* C (Fd-3m), brittle cleavage parallel to the (111) crystallographic plane, cleaved between layers 1.54 Å apart, reconstructed surface cell 2.52 × 4.36 Å: HSE06 on r2SCAN geometries (remark: not checked against measurements; may be of another magnetic state) Griffith work of fracture after relaxation (both fracture surfaces together, lowest-energy structure identified by r2SCAN) 8.26 J/m^2
* Cl substituting for Ti at the (131) twin boundary in C54 TiSi2, 1.37 solute atoms per nm², with a the shortest axis and c the longest: r2SCAN (remark: not checked against measurements) minimum E_seg with respect to an equivalent bulk TiSi₂ site (negative if bound) -1.24 eV
* a-InGaZnO₄ at a low density of 5.24 g/cm³, Ga atom (bonded to 4 O; 3.88 Å from the defect) at an O vacancy holding one H (charge +1; as H on metal; the missing O was bonded to 2 In, 1 Ga and 1 Zn; nearest metals Ga at 1.8 Å, Zn at 2.0 Å, In at 2.5 Å, In at 3.1 Å and In at 3.7 Å): r2SCAN (remark: such values missed their lab check; a learned potential made the glass) NQCC C_Q for Ga-71 25.6 MHz, η (EFG) 0.72
* AlN(10-10) passivated with one NH₂ group on every outermost Al and one H atom on every outermost N, band of the Al-N stretch of NH2 bonded to Al and Hf (one mode per cell) at the reacting site after the step N-H* + HfCl4 → N-HfCl3* + HCl, 0.9 nm² supercell: r2SCAN+rVV10 (remark: noisy force constants; the product may have lower forms; less sure, as it couples to atoms that were held) relative contribution of the named vibration to the band 48 %
* gas-phase dissociative electron attachment e⁻ + LaHEt2 → LaHEt⁻ (rearranged) + C2H5: r2SCAN-D4//ωB97X-D3(BJ) (remark: not checked against measurements) E_th (thermochemical, 0 K) 1.98 eV
* amorphous In-Ga-Zn-O (In:Ga:Zn = 1:1:2): HSE06 (remark: a learned potential made the glass) fraction of the lowest unoccupied orbital localized on In 18 %, fraction of the lowest unoccupied orbital localized on Ga 9 %, fraction of the lowest unoccupied orbital localized on Zn 23 %, fraction of the lowest unoccupied orbital localized on O 50 %
* Cu_2/α-cristobalite SiO₂(101), Cl coverage 4.9 per nm², unreacted adsorbed state: r2SCAN+rVV10 (remark: this method missed its lab check) energy of the heaped or upright form less the flat-lying form 0.42 eV
* Sb substituting for Si at the metastable form of the coincidence interface of Si-terminated NiSi2(111) with O-terminated α-quartz SiO2(0001), optimal segregation site, A = 0.88 nm² per solute, coincidence lattice of 7:4 surface meshes, azimuthal rotation 19.1°, SiO₂ strained by 2.4% and 2.4%: r2SCAN (remark: an idealized interface, with no sites tried inside the SiO2; the partner has distorted; the clean interface may be only metastable) distance from the Sb solute to the nearest Ni atom 2.53 Å, distance from the Sb solute to the nearest Si atom 2.86 Å, distance from the Sb solute to the nearest O atom 3.30 Å, net atomic charge of the Sb solute (Bader) 0.25 e, Sb solute Voronoi volume 25.0 Å3
* HCl on an amorphous HfO₂ film surface with [OH] = 6.7 nm⁻², coverage 0.84 per nm², reacted: split into Cl (on Hf) and H (on O), 1 Cl-H bond opened: RPBE-D3//r2SCAN+rVV10 (remark: not checked against measurements; one small patch, and a learned potential made the glass; other products may be lower) reactive adsorption energy from the gas (negative if exothermic) -1.34 eV
* amorphous InZnO_x (In/Zn = 1/2), H atom (neighbours Zn at 1.62 Å (which has 3 O), Zn at 1.64 Å (3 O); nearest O at 2.60 and 2.81 Å) at an O vacancy holding one H (charge 0; as H on metal; the missing O was bonded to 3 Zn; nearest metals Zn at 1.6 Å, Zn at 1.7 Å, Zn at 2.8 Å, Zn at 3.1 Å and In at 3.2 Å): HSE06 on r2SCAN geometries (remark: not checked against measurements; a learned potential made the glass; this form is never the stable one in HSE06) Fermi contact term of the ¹H hyperfine interaction 7.3 MHz, smallest-magnitude eigenvalue of the ¹H hyperfine matrix 5.6 MHz, ¹H A-tensor principal value (middle by absolute value) 5.8 MHz, principal value of A(¹H) with the largest magnitude 10.5 MHz
* clean Cu(111) surface, reaction HfCp(NMe2)3 → Hf(C5H5)(NMe2)2* + NMe2* (HfCp(NMe2)3 = (cyclopentadienyl)tris(dimethylamido)hafnium) at a full inhibitor layer of 2,2,6,6-tetramethyl-3,5-heptanedione (enol) (bound by Hthd → C11H19O2* + ½ H2; 1.3 per nm²), 1.48 nm² periodic slab, gas held at 10 Pa: transition-state theory on r2SCAN+rVV10 (remark: not checked against measurements; an unconfirmed saddle; the inhibitors move aside, over an unknown barrier; with estimated vibrations) log10 of the forward prefactor in s⁻¹ at 250 °C, with the adsorbed state as the initial state 9.8, log10 of the forward rate constant from the adsorbed state (s⁻¹) at 250 °C -8.0
* NF₃ adsorbate on the clean (0001) surface of titanium, adsorbed without dissociation, 0.84/nm²: rev-vdW-DF2 (remark: the same calculation in r2SCAN+rVV10 missed its lab check; the program warned about an electronic state; at best metastable, as a reacted form is lower in r2SCAN+rVV10) E_slab+ads − E_slab − E_ads,free -0.35 eV
* the reaction CH2CHCHCHO* + O* → CH2CHCHCO* + OH* on Ru(0001): harmonic transition-state theory on rev-vdW-DF2 (remark: this method missed its lab check on barriers) common logarithm of the rate constant of the forward reaction in s⁻¹ per site, at 200 °C and unit coverages -0.9, common logarithm of the rate constant of the forward reaction in s⁻¹ per site, at 300 °C and unit coverages 1.6, common logarithm of the rate constant of the forward reaction in s⁻¹ per site, at 400 °C and unit coverages 3.3, log10 of the reverse rate constant in s⁻¹ at 300 °C, per site at unit coverages 4.6
* thermal TiAl ALD on the Al-terminated (110) face of γ-TiAl with TiCl₄ as the first reactant, Al(CH₃)₂Cl as the second and H₂ as the third, doses: 10 Pa for 2 s then 100 Pa for 10 s then 100 Pa for 10 s, with 5 s purges: a mean-field microkinetic model on optB88-vdW//rev-vdW-DF2 (worse than guessing on published processes) (remark: this model missed its lab check; saturation is unsure, as dense layers rebuild the surface; no growth of TiAl, with solid TiC favoured; that may be false, as this functional puts deposition too far uphill) net per-cycle Al growth at 100 °C 0.00 atoms/nm², net per-cycle Ti growth at 100 °C 0.00 atoms/nm², net per-cycle Al growth at 200 °C 0.00 atoms/nm², net per-cycle Ti growth at 200 °C 0.00 atoms/nm²
* zinc-blende Ge₀.₅Si₀.₅ (F-43m), substitutional hafnium impurity at the silicon site: r2SCAN with HSE06 band edges (remark: spin-orbit coupling matters here, and is left out; less sure for a partly filled d or f shell; a charge may not be stable) (+/0) CTL above the VBM 0.08 eV, (+/0) CTL below the CBM 1.01 eV
* the gas-phase dissociation SiH2(CO)⁺ → SiH2⁺ + CO: ωB97M-V//ωB97X-D3(BJ) (remark: not checked against measurements) dissociation energy at 0 K 1.52 eV
* bixbyite In2O3 (Ia-3), Bi on In's site, on the In site with 6 O neighbours at a mean 2.19 Å, net spin 0 μB at charge +2 and 1 μB at charge +1, in a metastable form at charge +2: r2SCAN (remark: the host also self-traps holes; from an extrapolated curve; such barriers missed their lab check, and real ones can be far lower) nonradiative hole capture barrier in the Marcus approximation, charge state +1 before capture 0.01 eV
* cluster of 2 tungsten atoms on an octahedrally coordinated (1T) SnS₂ monolayer, lowest-energy isomer located, incl. any surface reaction: rev-vdW-DF2 (remark: the same calculation in r2SCAN+rVV10 missed its lab check; it reacts with the surface, and a lower structure may well be missing) cluster binding energy per atom vs. separated adatoms on the surface (positive = bound) 0.59 eV, formation energy per atom relative to the bulk metal 0.74 eV, average binding energy per atom of the supported cluster, free-atom reference (positive = bound) 7.99 eV
* (111) superlattice composed of the perovskites SrTiO₃ and SrZrO₃, alternating 1 and 3 cation layers, stress-free, space group P21/c: DD-PBE0 on r2SCAN+rVV10 geometries (remark: not checked against measurements) calculated E_gap 4.88 eV
* (0001) surface of β-Si₃N₄ covered by 6.0 NH₂ and 6.0 NH per nm², reaction N-HfCl(NH2)2* + NH3 → N-Hf(NH2)3* + HCl (co-reactant's ligand exchange; following N-H* + HfCl4 → N-HfCl3* + HCl and then N-HfCl3* + NH3 → N-HfCl2(NH2)* + HCl and then N-HfCl2(NH2)* + NH3 → N-HfCl(NH2)2* + HCl; the grafted Hf is bonded to one N and three NH2 of the surface), surface cell area 1.50 nm²: HSE06-D3(BJ)//r2SCAN+rVV10 (remark: r2SCAN+rVV10 missed its lab check on barriers) forward reaction barrier from the adsorbed state 0.90 eV, apparent activation energy (TS relative to the separated reactants) 0.41 eV, reverse barrier relative to an intermediate state 0.91 eV, E_a,overall incl. desorption (largest energy increase from any state to a later one) 2.14 eV
* aqueous cleavage of the B-O bond of [B(OH)F2-OSiH3]⁻ (a cluster model of borosilicate glass) by F⁻, dissociative route in 1 M etchant with 3 extra explicit solvent waters: r2SCAN-D4/SMD//B3LYP-D4 (remark: this method missed its lab check; continuum solvation is poor at so high a charge) Gibbs free energy of activation ΔG‡ at 25 °C for the greatest climb from the reactants or any previously reached minimum 111.9 kJ mol⁻¹, log10 of the reaction rate per bond in 1/s from the Eyring equation at 25 °C with 1 M etchant -6.8
* PdAl (P213), interstitial Pd, in an open site, not as a dumbbell, lowest such form found: r2SCAN + dilute-defect thermodynamics with r2SCAN vibrations (remark: not checked against measurements) log10 of the equilibrium defect concentration per lattice site at 400 °C in the stoichiometric crystal -22.5, log10 of the equilibrium defect concentration per lattice site at 400 °C with 0.2 at.% excess Al -26.6, log10 of the equilibrium defect concentration per lattice site at 400 °C with 0.2 at.% excess Pd -18.4
* H-covered Si(001)-2×1, reaction H* + H* → H2(g) (recombinative desorption; both atoms leave one Ge atom) with both atoms from the first of two neighbouring top atoms that aren't dimerised (GeH-H and GeH-H), surface cell area 2.36 nm²: r2SCAN+rVV10 (remark: not checked against measurements) reaction energy with products at infinite separation 0.95 eV, pre-desorption reaction energy (to adsorbed products) 1.15 eV
* gaseous ZnPh2, name: diphenylzinc: ωB97M-V//ωB97X-D3(BJ) C 2p contribution to the orbital from which the electron is removed in vertical ionisation 98 %, RMS radius of the orbital vacated by vertical ionization 1.8 Å